Relaxed structures from a DFT study of interstitial F in amorphous In-Zn oxide (In:Zn = 1:5)

They can include metastable forms and reference structures, such as a clean host or a free molecule. Learned potentials proposed many of the starting structures, and made any amorphous part.

A periodic cell (In12O78Zn60), relaxed in r2SCAN:
150
Lattice="12.2209 0 0 0 12.2209 0 0 0 12.2209" pbc="T T T"
O 3.026 0.516 0.058
Zn 7.775 1.162 0.188
Zn 3.542 5.897 0.306
In 4.924 11.756 0.317
O 5.383 1.794 0.38
Zn 10.308 6.043 0.363
O 0.057 5.695 0.523
O 2.762 4.059 0.638
Zn 6.603 5.523 0.571
O 0.456 10.14 0.645
Zn 3.44 2.248 0.737
O 12.03 0.614 0.764
Zn 10.397 1.844 0.793
In 10.782 11.078 0.898
Zn 1.569 11.755 0.893
Zn 0.284 3.735 1.006
O 10.351 7.944 1.016
Zn 1.288 8.492 1.064
O 9.272 0.201 1.249
In 4.901 8.59 1.249
O 7.077 9.214 1.181
O 8.442 5.873 1.264
O 2.955 7.56 1.362
Zn 8.391 7.856 1.569
O 7.835 2.463 1.769
O 5.418 4.742 1.917
O 10.704 3.276 2.062
O 4.952 10.706 2.182
In 5.872 2.772 2.288
Zn 2.913 4.308 2.629
Zn 9.261 4.66 2.631
Zn 0.189 5.859 2.571
O 3.727 2.476 2.706
O 0.614 7.758 2.847
O 2.015 11.77 2.789
Zn 8.595 1.018 2.855
O 0.97 4.107 2.919
Zn 6.697 10.193 2.884
O 5.666 7.617 3.042
O 10.889 10.447 2.975
In 10.811 8.196 3.295
Zn 2.553 7.563 3.368
O 8.738 8.674 3.433
Zn 5.128 5.848 3.487
O 10.651 6.018 3.481
Zn 3.548 10.802 3.496
Zn 0.24 11.439 3.574
O 7.542 11.772 3.567
O 3.138 5.803 3.838
Zn 11.202 2.445 3.851
Zn 9.16 10.673 3.869
In 2.546 1.328 3.965
O 0.444 1.168 4.24
O 6.205 2.198 4.315
Zn 7.12 7.918 4.287
O 2.97 9.16 4.338
O 9.561 1.485 4.458
O 8.503 4.559 4.509
Zn 6.093 0.249 4.719
O 4.064 0.052 4.803
Zn 8.035 2.723 4.842
Zn 1.092 4.092 4.919
O 6.346 9.672 4.878
O 5.284 4.894 5.202
Zn 10.32 5.161 5.233
O 2.644 2.934 5.414
Zn 4.711 3.054 5.357
O 0.424 10.819 5.434
O 11.469 3.597 5.482
Zn 4.62 9.066 5.461
O 10.883 8.232 5.557
Zn 7.093 5.175 5.807
O 9.355 10.931 5.791
Zn 3.414 5.702 5.851
O 1.192 5.735 5.984
O 7.453 7.105 6.016
Zn 1.915 9.801 5.955
Zn 0.669 0.475 6.067
Zn 0.22 7.303 6.072
O 4.187 7.399 6.445
Zn 11.068 10.06 6.362
In 9.371 0.649 6.547
Zn 9.266 7.583 6.646
In 7.444 10.27 6.638
O 6.415 12.076 6.617
O 8.248 2.347 6.766
O 3.592 10.163 6.867
In 4.258 12.147 7.044
O 11.348 0.866 7.149
O 4.719 2.085 7.091
O 9.983 5.773 7.134
Zn 11.561 2.796 7.274
Zn 5.926 7.25 7.298
O 1.312 8.316 7.348
O 2.106 0.621 7.447
O 3.106 4.815 7.648
In 2.785 2.683 7.747
Zn 8.948 4.034 7.667
O 7.058 4.482 7.681
Zn 6.507 2.505 7.752
Zn 3.225 8.378 7.83
O 6.17 9.137 7.833
O 8.952 9.196 7.817
Zn 1.11 5.196 7.864
O 11.763 10.343 8.168
O 0.862 3.286 8.379
Zn 0.497 12.011 8.628
O 8.66 12.074 8.712
O 10.24 3.129 8.774
Zn 0.327 8.68 8.987
O 5.407 6.545 9.074
Zn 7.667 8.455 9.117
Zn 3.75 5.706 9.155
Zn 5.141 10.058 9.243
O 4.825 11.951 9.216
In 10.213 6.347 9.279
Zn 6.865 5.315 9.443
O 0.03 5.751 9.381
O 8.216 6.681 9.445
In 10.042 10.536 9.361
Zn 6.82 0.16 9.562
Zn 9.685 1.398 9.63
O 6.843 2.07 9.588
O 3.658 8.773 9.621
O 10.761 8.315 9.756
O 11.2 0.2 9.946
O 3.571 2.517 9.986
Zn 11.619 3.846 10.032
Zn 3.247 0.546 10.174
O 1.679 11.639 10.217
O 6.584 9.258 10.478
Zn 5.182 7.837 10.565
O 2.684 5.588 10.707
Zn 5.516 2.718 10.794
Zn 2.423 9.802 10.821
Zn 2.262 3.654 10.907
O 0.967 8.361 10.947
O 10.079 4.982 10.961
Zn 0.319 0.899 11.12
Zn 0.924 6.392 11.056
Zn 8.542 3.832 11.159
O 6.698 4.37 11.159
O 9.244 2.092 11.425
O 0.488 2.91 11.382
O 9.699 10.212 11.467
Zn 11.184 8.679 11.625
O 6.83 11.892 11.581
Zn 7.728 10.132 11.803
O 3.985 9.944 12.022
O 5.246 6.863 12.21
